Calculated properties

tetragonal Ba2ZrMoO6 (I4/mmm), neutral O monovacancy, 30-atom supercell, referenced to the pure elements
functional: DFT (r2SCAN)
remark: doubtful
formation energy E_f: 5.82 eV

α-CaB2H8 (Fddd), neutral interstitial Ca, 44-atom supercell, referenced to the pure elements
functional: hybrid DFT (HSE06)
remark: doubtful: it includes the strain energy of another functional's geometry
formation energy E_f: 2.08 eV

monoclinic GaAl7P3As5 (Pm), neutral As monovacancy (site 4 of 5), 32-atom supercell, referenced to the pure elements
functional: DFT (r2SCAN)
formation energy E_f: 4.51 eV

rhombohedral La8GeTe4S3 (R-3m), neutral Te monovacancy (site 2 of 2), 32-atom supercell, referenced to the pure elements
functional: DFT (PBEsol)
formation energy E_f: 4.01 eV

monoclinic In3Ga3AlSb7 (Cm), neutral H interstitial, 42-atom supercell, referenced to the pure elements
functional: DFT (LDA)
remark: doubtful: it includes the strain energy of another functional's geometry
formation energy E_f: 0.76 eV

triclinic In7GaP3As5 (P1), neutral P-on-As antisite defect (site 4 of 5), 32-atom supercell, referenced to the pure elements
functional: hybrid DFT (HSE06)
remark: doubtful: it includes the strain energy of another functional's geometry
formation energy E_f: 0.05 eV

monoclinic SnGeSi14 (Cm), neutral Cu interstitial, 48-atom supercell, referenced to the pure elements
functional: DFT (LDA)
remark: doubtful: it includes the strain energy of another functional's geometry
formation energy E_f: 1.13 eV

monoclinic Sn2GeSi11 (Cm), neutral Si monovacancy (site 3 of 11), 42-atom supercell, referenced to the pure elements
functional: optPBE-vdW
remark: doubtful: it includes the strain energy of another functional's geometry
formation energy E_f: 0.95 eV

tetragonal Rb2CaMgSb2 (P-4m2), neutral Mg-on-Ca antisite defect, 24-atom supercell, referenced to the pure elements
functional: hybrid DFT (HSE06)
remark: doubtful: it includes the strain energy of another functional's geometry
formation energy E_f: 0.75 eV

triclinic Li2SnI4 (P-1), neutral interstitial Li, 35-atom supercell, referenced to the pure elements
functional: DFT (r2SCAN)
remark: doubtful: it includes the strain energy of another functional's geometry
formation energy E_f: -0.33 eV

tetragonal MgCdZn2O4 (I-42m), neutral Mg monovacancy, 32-atom supercell, referenced to the pure elements
functional: BEEF-vdW
formation energy E_f: 8.08 eV

SnSi2Ge3 (P21), neutral Ge vacancy (next to 3 Si and 1 Sn), 24-atom cell, from the pure elements
functional: hybrid DFT (HSE06)
remark: doubtful: it includes the strain energy of another functional's geometry
formation energy E_f: 2.42 eV

SrAuF4 (I4/mcm), neutral Au interstitial, 24-atom cell, from the pure elements
functional: SevenNet-0 (machine-learned potential)
formation energy E_f: 1.87 eV

Sn4GeSSe9 (P1), neutral S interstitial, 30-atom cell, from the pure elements
functional: r²SCAN+D3(BJ)
remark: doubtful: it includes the strain energy of another functional's geometry
formation energy E_f: 0.75 eV

triclinic Ge6SSe3Te2 (P1), neutral Ge-on-Se antisite defect (site 1 of 3), 36-atom supercell, referenced to the pure elements
functional: DFT (LDA)
remark: doubtful: it includes the strain energy of another functional's geometry
formation energy E_f: 1.57 eV

orthorhombic ScZnCrO4 (Imma), neutral Sc monovacancy, 28-atom supercell, referenced to the pure elements
functional: DFT (r2SCAN)
remark: doubtful
formation energy E_f: 10.34 eV